DFT (r2SCAN) run on tetragonal LuPdCuIn (P4/nmm) finished: formation energy = -0.6 eV per atom